Simulation summary

Task: estimate the HSE06 ΔSCF on r2SCAN+rVV10 geometries result for a C atom (in C16H41N4Nb; bonded to 3 H and C; one of 9 alike) of reacted Nb(NtBu)(NEt2)3 (turned into C16H41N4Nb (with H2 from the slab, on O)) on silanol-terminated SiO₂ (α-cristobalite, (101) face) with 4.9 single ≡Si–OH sites per nm² (coverage 0.61 per nm²) (remark: not checked against measurements; other products may be lower).
Answer: core-level C 1s binding-energy shift (relative to C bonded to 3 H and C in gaseous Nb(NtBu)(NEt2)3, 1.53 Å from its heavy neighbour) 0.54 eV